DFT results

When a (101̄0)-oriented Mg₃PdAl₃Ge₂ surface [P6̄2m] (5.8 Å film) is calculated with r2SCAN+rVV10, the work function is 4.25 eV. When a film with its surfaces parallel to the (110) planes of Sc₅GeS₄ (about 12 Å thick ({210} on the underlying cubic axes), with Lu for the outermost Sc) is calculated with HSEsol+SOC, the work function is 2.29 eV. We ran DFT-r2SCAN on a (101)-oriented AgIn₈ surface [I4/mmm] (8.2 Å film) (remark: doubtful: the cells may differ in a second way, such as a distortion that only some of them made, so their differences needn't come from the stated change) and found that its work function is 3.84 eV. When a (010)-oriented Hf₅Zn surface [Cmmm] (12.9 Å film) is calculated with DFT-PBEsol, the work function is 4.07 eV. When a (112̄0)-oriented BaNiGe₂ surface [R3̄m] (8.1 Å film) is calculated with DFT-HSE06, the work function is 3.14 eV. We ran DFT-HSE06 on a (100)-oriented SrZn₂AlSi surface [I4mm] (6.4 Å film) and found that its work function is 3.62 eV. When a (112̄0)-oriented SrMgCu₂Ga₂ surface [P3̄m1] (4.3 Å film) is calculated with DFT-PBEsol, the work function is 3.74 eV. We ran DFT-PBEsol on a (112̄0)-oriented Ti₂GaC surface [R3̄m] (9.1 Å film) and found that its work function is 3.36 eV. When the (10-10) surface of Hf2IrAl3 [P63/mmc] (9.0 Å film) is calculated with DFT-PBEsol, the work function is 3.88 eV. We ran DFT-PBEsol on a (101̄0)-oriented gold surface [Fm3̄m] (11.1 Å film) and found that its work function is 5.20 eV. In the lab, Au (fcc, Fm-3m) shows a work function of 5.22 eV (293 K, photoelectric). When the (10-10) surface of TiCoGe [P63mc] (3.4 Å film) is calculated with DFT-r2SCAN, the work function is 4.52 eV. We ran optB88-vdW on a (010)-oriented ZrNb₂C₃ surface [Immm] (4.5 Å film) and found that its work function is 3.52 eV. When a (010)-oriented Au₂Al surface [Cmc2₁] (13.3 Å film) is calculated with DFT-PBEsol, the work function is 4.75 eV. When a (110)-oriented Au₈Sb surface [I4/mmm] (12.6 Å film) is calculated with r2SCAN+SOC, the work function is 5.02 eV. When a (001)-oriented NbPt₈ surface [I4/mmm] (7.8 Å film) is calculated with DFT-HSE06, the work function is 5.25 eV. We ran DFT (LDA) on a nanosheet of NbWTe₄ and found that its work function is 5.26 eV.